Calculated properties

CaZrB4 [P6/mmm] / BEEF-vdW / min. optical phonon freq. at Γ (imag. as negative) 194.2 cm⁻¹